I4/mmm Sr4As2O(001) covered by P2/c ZnWO4(110), fit 2 was studied in r²SCAN+rVV10 with HSE06 band edges, where its valence offset (film less substrate) equals -3.62 eV and its conduction offset (film less substrate) equals -1.02 eV.
Within r²SCAN+rVV10, Fm-3m BaO(100) on top of Cmce Ba2PdF6(100) is found to have a work of separation of 0.652 J/m², a shortest distance across of 2.57 Å and an interface dipole of -1.32 eV.
P-43m Cu3VSe4(110) covered by P21/c LaTaO4(001), fit 2 was studied in r²SCAN+rVV10 with HSE06 band edges, where its valence offset (film less substrate) equals -2.74 eV and its conduction offset (film less substrate) equals 0.563 eV.
a film of Mo2C on InGaAs2(001) was studied in r²SCAN with HSE06 band edges (remark: this method failed a lab check: a barrier's change between two contacts on one III–V crystal; this method failed a lab check: a barrier's change between two nitrides or other such compounds on Si or Ge), where its electron barrier equals -0.0300 eV and its hole barrier equals 0.549 eV.
Fd-3m Si(110) covered by R-3m Cs2O(10-14), fit 4 was studied in r²SCAN+rVV10 with HSE06 band edges, where its valence offset (film less substrate) equals -0.274 eV and its conduction offset (film less substrate) equals 0.877 eV.
Within r²SCAN+rVV10 with HSE06 band edges, WSTe/PtTeS bilayer (remark: unreliable, as it has next to no gap) is found to have an electron barrier from the lower sheet into the upper of 1.30 eV.
P21/c MoO2(010) on top of R-3 Te4O9(0001) was studied in r²SCAN+rVV10 (remark: this method failed a lab check: work of separation), where its work of separation equals 0.315 J/m².
Within DFT-r2SCAN, Ag alloyed with Ge (T = 650 K) is found to have a free energy of segregation to grain boundaries of -0.229 eV, a segregation energy at the deepest site of -0.431 eV and a volume added per dissolved atom of 0.09 Å³.
Fm-3m ZrB12(110) on Fd-3m Gd2Sn2O7(110) was studied in r²SCAN+rVV10 with HSE06 band edges (remark: this method failed a lab check: a barrier's change between two metals on one substrate; 4f levels left out), where its electron barrier equals 2.42 eV and its hole barrier equals 2.13 eV.
Within r²SCAN+rVV10 with HSE06 band edges, CdI2 on HfNBr is found to have an electron barrier from the lower sheet into the upper of 0.484 eV.
P63/mmc Tb(0001) on top of P63mc AlN(10-10), fit 3 was studied in r²SCAN+rVV10, where its shortest distance across equals 2.44 Å and its interface dipole equals -0.0990 eV.
In(001)/ML α-In2Se3 (tetrahedral In down) was studied in r²SCAN+rVV10, where its unrelaxed work of separation equals 0.303 J/m², its spacing equals 3.34 Å, its work function of the contact equals 4.00 eV and its change of vacuum level on adding the sheet equals 1.47 eV.
Pnma SrTa2O6(100) covered by Pm-3m TlBr(110) was studied in r²SCAN+rVV10 with HSE06 band edges, where its valence offset (film less substrate) equals 2.04 eV and its conduction offset (film less substrate) equals -0.915 eV.
Fm-3m Rb2TeCl6(111) covered by I41/a ZrGeO4(112), fit 2 was studied in r²SCAN+rVV10 with HSE06 band edges, where its valence offset (film less substrate) equals -1.29 eV and its conduction offset (film less substrate) equals 1.46 eV.
Within r²SCAN+rVV10 with HSE06 band edges, the I4/mcm Ta2B(101)/I-42d CuGaSe2(110) interface (remark: this method failed a lab check: a barrier's change between two metals on one substrate) is found to have an electron barrier of 0.363 eV and a hole barrier of 1.00 eV.
P42/nmc HfO2(101) covered by F-43m InSb(110) was studied in r²SCAN+rVV10 with HSE06 band edges, where its valence offset (film less substrate) equals 3.77 eV and its conduction offset (film less substrate) equals -2.44 eV.